formula, space group, system, theory, remark, result
C substituting for one Ti atom at a depth of 1.0 Å in Si-terminated C54 TiSi2(111), -, "a < b < c setting, C relaxes off-site", RPBE on rescaled rev-vdW-DF2 geometries, "the same calculation in rev-vdW-DF2 missed its lab check on pure metals; the clean surface is partly reconstructed; reference state: metastable, as a structure with a displaced host atom lies lower", segregation energy relative to the equivalent site 4.7 Å below the surface (negative if this site is favored) -1.94 eV
Al3Sc, -, "open step along [11-2] on the (111) surface, L12 structure, unreconstructed, one layer high, from the vicinal (132) surface with terraces 5.8 Å wide, second lowest-energy edge termination in PBEsol at midway chemical potentials, whose least coordinated atom is Al with 6 neighbours, with 0.33 fewer Sc atoms per period than the crystal and its terraces would have, mean over the Al atoms with 11 neighbours within 3.46 Å", DFT-PBEsol, -, outward relaxation perpendicular to the vicinal surface relative to the bulk-terminated position 0.10 Å; mean bond-length relaxation (d − d_bulk)/d_bulk 0.1 %
"NH3 on the Si(100)-(2×1):F surface, one F on every dimer atom", -, "molecular adsorbate, areal density 0.85 nm⁻²", r2SCAN+rVV10, -, "total Bader charge summed over the adsorbate atoms, net of nuclear charge 0.07 e; adsorption-induced vacuum level shift -0.63 eV"
the reaction cyclo[CCCH2CHCHCCH2CH]* → cyclo[CCCH2CHCHCCHCH]* + H* on Rh(111), -, -, RPBE//rev-vdW-DF2, -, activation barrier relative to the adsorbed reactant 0.64 eV
aqueous cleavage of the Si-Si bond of SiH(OSiH3)(SiH3)-SiH3 (a cluster model of silicon's native oxide) by HF, -, "3 extra explicit H2O, [etchant] = 1 M, associative pathway", r2SCAN-D4/SMD//B3LYP-D4, this method missed its lab check, largest free energy barrier at 25 °C measured from the reactants or any preceding minimum 84.0 kJ/mol; per-bond log10 TST rate (rate in s⁻¹) for 1 M etchant at T = 25 °C -1.9
wurtzite OZn, -, "defect pair of a substitutional Mg impurity at the Zn site and a Zn vacancy, charge +1, spin 3/2, about Cs symmetry, nucleus: Zn with 4 O at 1.94 to 2.01 Å, 3.97 Å from the atom with the most spin, mean of 2 alike", hybrid DFT (HSE06), the isotropic part lacks core polarization, ⁶⁷Zn Fermi contact parameter a -6.15 MHz; axial component (A∥ − A_iso)/2 of the ⁶⁷Zn hyperfine tensor -0.59 MHz
amorphous Si3N4 surface with 4.3 NH2 and 4.3 NH groups per nm², -, "B atom (bonded to 3 F, and to N of the surface) of intact adsorbed BF3, coverage = 0.86/nm2", HSE06 ΔSCF on r2SCAN+rVV10 geometries, "its lab check passed, but had no case like this; one small patch, and a learned potential made the glass; the surface is metastable, as it has a lower form", "B 1s core ionization energy (relative to the vacuum level of the surface with no adsorbate, calibrated using one experimental peak) 197.83 eV"
ordered inverse spinel O4SnZn2, "P4_122, No. 91", "substitutional Bi impurity at the Zn site, Wyckoff position 4c, coordinated by 4 O at an average distance of 1.99 Å", DFT (r2SCAN), -, bismuth Bader net charge at a total defect charge of +3 2.31 e; bismuth Bader net charge at a total defect charge of +2 2.14 e; bismuth Bader net charge at a total defect charge of +1 1.98 e